Within r²SCAN on r²SCAN+rVV10 geometries, an N atom (in F2N; bonded to 2 F, and to Ge of the surface) of reacted NF3 (split into F2N (on Ge) and F (on Ge)) on H/Ge(100)-(2×1) (1 ML, one H per dimer atom) (coverage 0.78 × 10¹⁴ cm⁻²) (remark: other products may be lower) is found to have a Bader charge on N in the ground state of 0.18 e.

An N atom (in C2H6N; bonded to 2 C, and to Ti of the surface) of the adsorbed product of the step Sn(NMe2)4 → Sn(NMe2)3* + NMe2* on clean (100)-oriented TiN surface (coverage 0.86 × 10¹⁴ cm⁻²) was studied in r²SCAN on r²SCAN+rVV10 geometries (remark: the product may have lower forms; the hole is probably overscreened in this small cell), where its final-state partial charge on N from Bader analysis, including the charge of the core hole equals -1.19 e and its Bader electrons gained by the adsorbate upon core-hole creation (overestimates the charge transfer) equals 0.52.

Within r²SCAN, the Be–Ca complex (Be(i)–Ca(Ga)) in hexagonal GaN (defect charge of +1) is found to have a net Bader charge of one nitrogen atom located 0.4 Å from the centre of the defect of -1.89 e, an average Bader charge of 2 Ga atoms 2.0 Å from the defect center of 1.58 e, a net Bader charge of one gallium atom located 2.2 Å from the centre of the defect of 1.60 e, an average Bader charge of 2 N atoms 3.0 Å from the defect center of -1.84 e, a q_Bader(N) for one atom 3.3 Å from the defect center (lower of 2 distinct values at this distance) of -1.67 e and a Bader charge on a single N atom at 3.3 Å from the defect centre, the higher of 2 distinct values there of -1.61 e.

Within r²SCAN on r²SCAN+rVV10 geometries, an N atom (in CH6AlN2; bonded to 2 H and N; accepting an H bond from N) of the adsorbed product of the step N-AlMe2* + N2H4 → N-AlMe(NHNH2)* + CH4 (earlier: AlMe3 monomer binds at N-H and loses Me as CH4) on AlN(10-10) with one NH2 on each surface Al atom and one H on each surface N atom (coverage 1.08 × 10¹⁴ cm⁻²) (remark: the product may have lower forms) is found to have a Bader charge on N in the ground state of -0.81 e, a final-state partial charge on N from Bader analysis, including the charge of the core hole of -0.92 e and a Bader electrons gained by the adsorbate upon core-hole creation (overestimates the charge transfer) of 0.14.

N hopping between interstitial positions in molybdenum carbide (Mo2C) [Pbcn] (N kicks out a host C in its rest configuration, highest-energy saddle point for 3D diffusion, 4×Mo around N, displaced host C) was studied in r²SCAN, where its Bader charge on N equals -1.34 e and its Bader atomic volume of nitrogen equals 8.8 Å3.

An N atom (in NH2; bonded to 2 H, and to 2 Pd of the surface; one of 2 alike) of the adsorbed product of the step N2H4 → NH2* + NH2* (N2H4 dissociates at its N-N bond) on pristine palladium (111) substrate (coverage 0.95 × 10¹⁴ cm⁻²) was studied in r²SCAN on r²SCAN+rVV10 geometries (remark: the product may have lower forms), where its Bader charge on N in the ground state equals -1.07 e, its final-state partial charge on N from Bader analysis, including the charge of the core hole equals -1.18 e and its Bader electrons gained by the adsorbate upon core-hole creation (overestimates the charge transfer) equals 0.70.

An N atom (in a molecule with no bond to the surface; bonded to H and 2 Si) of intact adsorbed SiMe3(NHSiMe3) on bare Ir(111) (coverage 0.98 per nm²) was studied in r²SCAN on r²SCAN+rVV10 geometries (remark: at best metastable, as a reacted form is lower), where its Bader charge on N in the ground state equals -1.96 e, its final-state partial charge on N from Bader analysis, including the charge of the core hole equals -1.57 e and its Bader electrons gained by the adsorbate upon core-hole creation (overestimates the charge transfer) equals 0.31.

Within r²SCAN on r²SCAN+rVV10 geometries, an N atom (in a molecule with no bond to the surface; bonded to N and C; accepting an H bond from O) of intact adsorbed benzotriazole on Si(100)-(2×1), with one OH and one H on each dimer, and every OH on the same side of the row (coverage 0.85 per nm²) (remark: the surface is metastable, as it has a lower form) is found to have a Bader charge on N in the ground state of -0.63 e.

an added nitrogen atom in amorphous Ti35Si22N43 (in one cell, at the most stable site, with nearby atoms Si 1.75, Si 1.76, Si 1.77, Ti 2.26 Å away) was studied in r²SCAN (remark: a most stable site has a host atom moved to another place, and a lower one may have been missed; a learned potential made the glass), where its N Bader charge equals -2.32 e, its N partial volume (approx.) equals 5.2 Å3, its ΔM on N incorporation equals -2.04 μB and its largest displacement of any host atom (here N) equals 2.17 Å.